First-principles data

Compound; Symmetry; Case; Theory; Remark; Result
HoAs2O4I; P4/mmm; -; DFT-r2SCAN; -; average volume per atom 15.5 A^3/atom
Ca3SbBrCl2; P4/mmm, No. 123; -; DFT-r2SCAN; -; computed band gap 2.04 eV
Sr2In6Ga; P-3m1; on the lattice of Sr2In6Sn; DFT-HSE06; -; bulk elastic modulus 31 GPa
Cs2Rb2TeSe; C2/c; Imma order; DFT-r2SCAN; -; "cell parameter a 12.05 Å; lattice constant b 16.94 Å; c-axis length 8.510 Å; mass per unit volume 3.476 g/cm3; mean distance to the closest neighbouring atom 3.614 Å"
Nb2Mo5W5; P2/c; +0.5% biaxial strain in the (001) plane; DFT-HSE06; -; average volume per atom 16.0 A^3/atom
TaCu2 intermetallic; Fd-3m, No. 227; -0.8% (110) biaxial strain; DFT-r2SCAN; -; "mass per unit volume 12.70 g/cm3; mean distance to the closest neighbouring atom 2.552 Å; min. Cu–1NN distance 2.409 Å; distance from Cu to its farthest first-shell neighbor 2.452 Å; ε_⊥ (normal to the (110) plane) 0.975 %"
RbInAsH; P63mc, No. 186; -; DFT-PBEsol; -; E_f -0.33 eV/atom
Ir3CuAl4 intermetallic; I4/mmm, No. 139; I4/mmm site ordering, fraction of unlike pairs = 50%; DFT-r2SCAN; -; E_f -0.87 eV/atom
CoPtNi2Si4; Amm2; Amm2 order with 60% unlike pairs; DFT-HSE06; -; average DOS within approximately ±0.4 eV of the Fermi level 0.218 states/eV per atom
Zr2TiGa3; P4/mmm; -; DFT-PBEsol; -; average volume per atom 17.3 A^3/atom
AgCNS; C2/c, No. 15; shear strain of +4.5% between the [100] and [010] directions; DFT-PBEsol; doubtful: it relaxed to a cell whose proportions differ from the given one's by over 8%; average electron effective mass 0.59 m_0
C2Cl4N3P; Cmcm, No. 63; external pressure of 1.5 GPa; HSE06+D3; -; "cell parameter a 6.878 Å; lattice constant b 12.61 Å; c-axis length 8.414 Å; mass per unit volume 2.173 g/cm3; mean distance to the closest neighbouring atom 1.549 Å; min. N–1NN distance 1.302 Å"
C11H15CuCl2N2O2; P1, No. 1; using the C11H15AuCl2N2O2 cell parameters; HSE06+D3(BJ); -; "computed minimum direct band gap 1.551 eV; hole effective mass m_h* harmonically averaged over directions 4.033 m_0"
niobium indium fluoride NbInF3; Pm-3m, No. 221; -; RPA@r2SCAN; -; E_f -1.76 eV/atom
MgCuF6; C2/m; -; SevenNet-0 (machine-learned potential); doubtful: it relaxed to a cell whose proportions differ from the given one's by over 8%; bulk elastic modulus 24 GPa
Hg2Zn3S4Te; R3m, No. 160; -; PET-OMAD-S (machine-learned potential); -; average volume per atom 23.0 A^3/atom
scandium indium gallium nitride Sc2In2GaN5; R-3m, No. 166; -; DFT-PBEsol; -; "G_Hill 100.1 GPa; polycrystalline Young's modulus (Hill) 257.5 GPa; elastic modulus C11 373.2 GPa; elastic modulus C12 134.9 GPa; elastic modulus C13 102.0 GPa"
Pd7Al3 intermetallic; C2/m, No. 12; -0.8% (010) biaxial strain; DFT-HSE06; -; computed band gap 0.00 eV
VWMoMn intermetallic; P42/mmc, No. 131; -; DFT-r2SCAN; -; average volume per atom 13.9 A^3/atom
lanthanum aluminum oxide LaAlO3; P21/m, No. 11; -; DFT-PBEsol; -; "G_Hill 59.73 GPa; polycrystalline Young's modulus (Hill) 154.6 GPa; ν_H 0.294; isotropic aggregate V_P 6.323 km s⁻¹; polycrystalline transverse sound velocity 3.416 km s⁻¹"
cobalt gallium selenide Co2Ga2Se5; P-3m1, No. 164; -; rVV10; -; average volume per atom 21.4 A^3/atom
barium lanthanum oxide Ba2La2O5; P21/c, No. 14; +0.75% (001) biaxial strain; DFT-PBEsol; -; "E(ε) − E(0) 0.702 meV per atom; average in-plane stress (σ_xx + σ_yy)/2 (tensile > 0) 0.975 GPa"
C4H6; C2/m; -1.5% biaxial strain in the (001) plane; HSE06+BSE; -; "binding energy of the first direct exciton 2.128 eV; energy of the first bright exciton 4.322 eV; n_BSE(589 nm) 1.753"
CuIn4MnSe8; R3m; -; PET-OMat-S (machine-learned potential); -; bulk elastic modulus 54 GPa
ScZrBi intermetallic; I4/mmm, No. 139; -4.5% (110) biaxial strain; DFT (LDA); -; average DOS within approximately ±0.2 eV of the Fermi level 1.021 states/eV per atom
ε-FeSi; P213, No. 198; -; DFT-PBEsol; -; average volume per atom 10.7 A^3/atom
La2Au6Al; P-3m1; -; PET-MAD-S 1.6 (machine-learned potential); -; E_f -0.71 eV/atom
Sc4AgHg2In intermetallic; R-3m, No. 166; -; SOGGA; -; computed band gap 0.00 eV
Ti5WRu4 intermetallic; P4/mmm, No. 123; -; DFT-r2SCAN; -; bulk elastic modulus 222 GPa
KAg2PCl6; R3, No. 146; -; M06-HF; -; computed band gap 9.21 eV
Pt3S2Te2Se2; -; ultrathin sheet; DFT-PBEsol; -; electron affinity 4.38 eV
Ta4V5 intermetallic; P-3m1, No. 164; -; DFT-HSE06; doubtful: it relaxed to a cell whose proportions differ from the given one's by over 8%; E_f 0.02 eV/atom